Computed values

At the HSE06//r2SCAN+rVV10 level, the removal of one surface atom as InF3(g) on initially bare a-InGaZnO4 with 7.7 HF adsorbed per nm² (1.16 nm² surface cell) (remark: not checked against measurements; a rebuilt layer, which a real surface needn't reach; an upper bound; one patch of a glass that a learned potential made) shows a lowest removal energy found among the sites, with any ligands supplied by the surface of 3.92 eV.
According to LC-ωPBE-D3(BJ)/SMD//B3LYP-D4, H2SO4 + Si(OH)(OSiH3)3 = Si(OH)(OSiH3)2(OS(O)2(OH)) + SiH3(OH) (aqueous, forward reaction) (solutes in molecular (undissociated) form, 1 M in pure water, implicit solvation only) (remark: checked against only a few measurements) has a ΔG of reaction (25 °C) of 21.5 kJ/mol.
According to r2SCAN+rVV10, the ligand transfer F* + SiCl3(CH3) → Cl* + SiFCl2(CH3), which hands Cl to a top Al atom (originally bonded to 2 O and 2 F) on amorphous Al2O3 with 7.2 F per nm² (1.11 nm² cell) (remark: one patch of a glass that a learned potential made; the surface is metastable, as it has a lower form) has a ZPE correction to Ea (from the adsorbed state) of 0.00 eV, a ZPVE correction to the saddle-point energy relative to isolated reactants of 0.02 eV, a zero-point energy correction to the pre-reaction adsorption energy of 0.02 eV and a ZPE correction to the reaction energy (separated reactants → separated products) of 0.00 eV.
At the r2SCAN level, an O vacancy holding one H in amorphous In-Zn oxide (In:Zn = 1:3) (charge -1, with H bonded to Zn at 1.63 Å, Zn at 1.71 Å, and 2.35 Å from the nearest O) (remark: a learned potential made the glass; this method's wavenumbers just missed their lab check) shows a wavenumber of the stiffest harmonic H mode of 1776 1/cm and a net Bader charge of H of -0.44 e.
According to HSE06 on r2SCAN+rVV10 geometries, ZrO2 (polar orthorhombic Pca2₁) doped with Y on 6.25% of the cation sublattice and charge-balanced by vacancies on 1.56% of O sites (Zr30Y2O63 SQS supercell, one configuration, matched to the polar phase's (001) plane at +1% biaxial strain, own lowest-energy orientation) (remark: not checked against measurements) has a shift of the highest occupied level from its position in the polar Pca2_1 film, using anion alignment of -0.01 eV and a conduction band minimum relative to that of the polar Pca21 film (aligned at the anions) of 0.02 eV.
At the HSE06 ΔSCF level, an Al atom (bonded to 1 H at 1.69 Å and 4 O at 1.84 to 1.92 Å; bonded to the added H; 3.6 Å into the amorphous Al2O3 from the interface) at interstitial H (charge -1; 2.3 Å into the amorphous Al2O3 from the interface) in a stack of orthorhombic Hf0.5Zr0.5O2(100) film on an amorphous Al2O3 substrate (remark: atoms' shifts narrowly missed their lab check; one small model of the interface; the alloy is an ordered stand-in; includes a wider rearrangement of the stack; atoms move off their sites; the frozen core made Al's shifts 12% off in test molecules) shows an EB − ⟨EB⟩ for Al 2p (average taken inside the amorphous Al2O3 without the defect) of -0.51 eV.
At the r2SCAN+rVV10//rev-vdW-DF2 level, the reaction MoCl5* → MoCl4* + Cl* on Mo(110) precovered with 7.1 CH3 per nm² (1.12 nm² cell) (remark: the same calculation in rev-vdW-DF2 missed its lab check on clean surfaces' barriers; the layer rearranges into a higher form than its reference, and a lower one may exist) shows an activation energy from the adsorbed reactant of 0.45 eV and a TS energy vs. gas-phase reactant of -1.99 eV.
According to r2SCAN+rVV10//rev-vdW-DF2, the reaction NH3* + O* → NH2* + OH* on Ni/Si-terminated NiSi(111) (remark: the same calculation in rev-vdW-DF2 missed its lab check) has an E_act vs. separately adsorbed reactants of 0.67 eV.
According to rev-vdW-DF2, BMe3 adsorbed on bare RuAl(110) (coverage 1.00 per nm², intact) has a shortest bond from adsorbate H to surface Ru of 1.86 Å.
According to r2SCAN with half a core hole, an O atom (neighbours Zn at 2.00 Å (which has 5 O), In at 2.10 Å (4 O), In at 2.30 Å (5 O), In at 2.31 Å (5 O); 2.6 Å from the defect) at an O vacancy (charge 0; the missing O was bonded to 1 In, 1 Ga and 1 Zn; nearest metals Ga at 1.6 Å, Zn at 1.7 Å, In at 2.3 Å, In at 3.0 Å and Zn at 3.1 Å) in non-crystalline In–Ga–Zn oxide with [In]:[Ga]:[Zn] = 4:2:3 (broadening of 1 eV, energy axis shifted so the ZnO peak matches experiment) (remark: not checked against measurements; a learned potential made the glass) has an O K-edge XANES peak height (absolute cross section, peak 1 of 4) of 1.40 Mb, an O K-edge absorption cross section at the 2nd of 4 peaks of 0.91 Mb, an absolute height of the 3rd of 4 oxygen K-edge absorption peaks of 0.53 Mb and a σ_peak (O K-edge, peak 4 of 4) of 0.46 Mb.
According to r2SCAN, C on As's site at the As core of the 30° Shockley partial in GaAs (F-43m) (Burgers vector 1/6⟨112⟩, line along ⟨110⟩, glide plane (111), core structure: glide set, with its core atoms paired along the line, one defect per 16.0 Å of line) has a dNN(C), bulk, q = -1 of 2.04 Å and a q_Löwdin(C), bulk, defect charge -1 of -0.75 e.
According to r2SCAN + Landauer transport, the Σ17 (410)[001] symmetric tilt grain boundary in CsCl-type NiAl (remark: this method missed its lab check on pure metals' clean boundaries) has an areal resistance of 0.607 fΩ m², a mean reflection coefficient for electrons of 37.6 % and a specific Landauer conductance (per unit area) of 0.6195 ×10¹⁵ S/m².
At the ωB97M-V/SMD//B3LYP-D4 with no outer waters level, [Ti(C5HF6O2)(OH)3(H2O)]⁰(aq) (distorted octahedral, singlet, ligand bound by 2 carbonyl O; ligand, in any protonation state: hexafluoroacetylacetonate) shows a net atomic charge of titanium from intrinsic atomic orbitals of 1.47 e, an intrinsic atomic orbital charge on the hexafluoroacetylacetonate ligand of -0.54 e, an average IAO charge per hydroxide ligand of -0.36 e, an IAO charge on the water ligand of 0.14 e and a net atomic charge of the most positive H from IAO population analysis of 0.434 e.
According to ωB97X-D3(BJ), gaseous W(N2) (name: (dinitrogen)tungsten) (remark: a ground state's spin is unsure) has a ZPE correction of 0.194 eV.
At the HSE06 on r2SCAN+rVV10 geometries level, a bilayer of α-In2Se3 (fourfold side down) on α-In2Se3 (fourfold side up) in AcBbA CbBaC stacking (sites labeled bottom to top, uppercase for anions and lowercase for cations) (remark: not checked against measurements) shows a calculated band gap of 1.27 eV.
At the HSE06 ΔSCF level, an O atom (bonded to 2 Ge at 1.75 Å with an angle of 132°; 3.6 Å from the defect's centre; 1.0 Å into the Ge from the interface) at a Ge dangling bond (backed by two O and one Ge) (charge -1; 1.5 Å into the amorphous GeO2 from the interface) in a stack of structural model 2 of GeO2 on (001)-oriented Ge (remark: atoms' shifts narrowly missed their lab check; one small model of the interface) shows an O 1s binding energy shift with respect to the same atom without the defect of -0.36 eV.
According to RPBE on rescaled r2SCAN geometries, a freestanding 0.71-nm-thick (111)-oriented thin film of Al3Sc (Pm-3m) (thickness: 3 atomic layers, adsorbate: Cl (ordered, top side only), coverage: 3.5 atoms/nm²) (remark: not checked against measurements) has a surface binding energy per adsorbed Cl atom with respect to ½ Cl2 (negative if favourable, not ZPE-corrected) of -2.27 eV.
In experiments on AuAl2 (Fm-3m), a = 5.99 Å (C1 (fluorite or antifluorite type)). At the RPBE level, AuAl2 (Fm-3m) (cubic fluorite phase) shows a unit-cell parameter a of 6.097 Å.
According to scalar-relativistic PBE0, a free pair of neutral beryllium and arsenic atoms (lowest electronic state found, head-on collision, vs. center-of-mass energy) (remark: not checked against measurements) has a minimum approach distance at an energy of 1000 eV of 0.3123 Å and a minimum approach distance at an energy of 3000 eV of 0.1879 Å.
According to r2SCAN, an O atom (bonded to 3 In; to 4 In without the defect; 1.80 Å from the defect) at interstitial H (charge +1; as a hydroxyl; nearest metals In at 2.7 Å, In at 2.8 Å, In at 2.8 Å, In at 3.0 Å and In at 3.0 Å) in amorphous ternary oxide containing indium and gallium in a mole ratio of 3 to 1 (remark: such values missed their lab check; a learned potential made the glass; includes a lasting rearrangement of the glass) has a ¹⁷O C_Q of 4.64 MHz and a quadrupolar asymmetry parameter ηQ of 0.47.
At the HISS level, an N dangling bond (backed by two Si) near the interface of Si2N2O on Si(001) (0.9 Å into the amorphous Si2N2O from interface 1, total charge 0, reaction: N• + H2 → N-H + H) (remark: one path at one site in one model; the dangling bond's spin starts on another atom; the released atom ends up bonded, not free; an end point may not be fully relaxed; more than one step, with one saddle converged; not checked against measurements) shows a forward activation energy of 1.07 eV.
According to HSE06, an oxygen vacancy defect (Vac_O) in sinoite (Si2N2O) (charge -1, spin 1/2, about C1 symmetry, nucleus: Si with 3 N at 1.79 to 1.83 Å and 1 Si at 2.38 Å, 2.38 Å from the atom with the most spin) (remark: the isotropic part lacks core polarization) has a smallest-magnitude principal value of the ²⁹Si hyperfine tensor of 14.7 MHz, a ²⁹Si A-tensor principal component of second-largest magnitude of 18.0 MHz and a ²⁹Si A-tensor eigenvalue of greatest magnitude of -37.0 MHz.
At the r2SCAN+rVV10 level, aluminum- and titanium-doped Pca2_1 HfO2 with the two dopants on 6.25% and 3.12% of the cation sites respectively and 1.56% of the O sites vacant for charge compensation (stress-free boundary conditions, one quasirandom Hf29Al2TiO63 simulation cell, whole-cell polarization switching that swaps polar and spacer layers) (remark: this method missed its lab check; real films switch at far lower fields) shows an Ec,int from the path's maximum slope, forward direction of 13.5 MV/cm and an intrinsic coercive field from the maximum slope of the switching path, backward of 10.3 MV/cm.
According to r2SCAN on r2SCAN+rVV10 geometries, a C atom (bonded to 3 H and N; the lower in binding energy of 2 such; one of 2 alike) of gaseous bis(1-dimethylamino-2-methyl-2-propoxo)germanium (Ge(dmamp)2) (isolated molecule) has a Bader atomic charge q(C) in the electronic ground state of 0.38 e, a q_Bader(C) with the core hole (hole charge included) of -0.76 e and a spread of initial-state C 1s binding-energy shifts over like sites (maximum minus minimum) of 0.19 eV.